Computed values

Hg3SeTe2 (space group P3m1), (11-20) surface, 4.5 Å film; HSE06; ionisation energy: 5.53 eV
GeSi2 (space group P3m1, trigonal), (11-20) slab, hydrogen-terminated film, 5.8 Å thick; HSE06; ionisation energy: 5.18 eV